Calculated properties

Crystal	Space group	Theory	Result
Li2UN2	#164	HSE06 hybrid DFT	electronic permittivity 7.59; refractive index 2.75; birefringence 0.659; reflectance below the gap 0.218; electronic polarisability 9.62 Å³ per formula unit
CaSc2S4	Cmcm	r2SCAN meta-GGA	electronic permittivity 6.82; refractive index 2.61; birefringence 0.055; reflectance below the gap 0.199; electronic polarisability 22.9 Å³ per formula unit; highest polar longitudinal frequency 407 cm-1